Computed values

Ga3≡N• dangling bond near the Si3N4/polar GaN interfaces, 0.8 Å into the GaN from interface 2, the N face, (000-1), of GaN against Si3N4, total charge +1, reaction: N-H + H on an anion → bare N + H2 | r²SCAN (remark: one path at one site in one model; not checked against measurements) | ΔE of the initial state vs. lone neutral DB, free H2 and one hole at E_VBM(GaN): -5.31 eV